With HSE06, we obtain for Al3NiRu2 (110) (space group P4/mmm, no. 123) (8.4 Å thick film) a density of states within about 0.2 eV of the Fermi energy of 0.362 states/eV per atom.